AuBiSn2 in P4/mmm by TM -> density of states within about 0.2 eV of the Fermi energy 0.484 states/eV per atom, mean Fermi velocity ⟨vF⟩ 10.01 10⁵ m/s
Ge2NiPd in P2_1/m, under 12 GPa pressure by DFT-r2SCAN -> density of states within about 0.2 eV of the Fermi energy 0.293 states/eV per atom
In3Se2 in R-3m by LAK -> density of states within about 0.2 eV of the Fermi energy 0.225 states/eV per atom
SeTe3Ti in Ama2, keeping the HfTe3Se lattice by DFT-PBEsol -> density of states within about 0.2 eV of the Fermi energy 0.340 states/eV per atom, isotropic shear modulus μ (Hill approximation) 21.70 GPa, aggregate Young's modulus Y (VRH) 49.18 GPa, Hill-averaged Poisson ratio 0.133, speed of sound (longitudinal, polycrystalline) 2.938 km/s, transverse wave speed cT in a polycrystalline solid 1.912 km/s